DFT results

Formula, Symmetry, System, Theory, Remark, Result
Hf3Zr2CN4, "I4/mmm, no. 139", "Bi_{Zr} center, 1 in 10", r2SCAN+SOC, doubtful, electronic DOS in a window of about ±0.4 eV centered on the Fermi energy 0.256 states/eV per atom
TiBr2Cl, "Ama2, no. 40", -, LDA, -, electronic DOS in a window of about ±0.4 eV centered on the Fermi energy 1.234 states/eV per atom; highest spin moment of any atom 0.000 μ_B